DFT results

r2SCAN meta-GGA predicts that RbGaSiO$_4$ (space group P31c) has an in-plane (ab) hole effective mass of 7.9 mₑ and a hole mass parallel to the c-axis of 1.7 mₑ.
r²SCAN+rVV10 predicts that C7H6O2S5 (space group P21) has a m$_h$* (∥ b) of 4.4 mₑ, a valence-band hole effective mass at an angle of 2° to the reciprocal axis a* of 11 mₑ and an effective hole mass along a direction tilted 2° from the c axis of 28 mₑ.
r²SCAN+rVV10 gives C$_7$H$_8$BBrO$_3$ (space group P$\bar{1}$) a hole effective mass m$_h$* at 10° to the [01$\bar{1}$] axis of 3.1 mₑ and a hole effective mass m$_h$* at 16° to the [1$\bar{1}$$\bar{1}$] axis of 6.9 mₑ.
r²SCAN+U+rVV10 predicts that RbFeBr4 (space group P21/m) has a m$_h$* (2° from a) of 1.5 mₑ, a m$_h$* (∥ b) of 4.9 mₑ and a hole effective mass at 2° from the normal to the ab plane of 6.4 mₑ.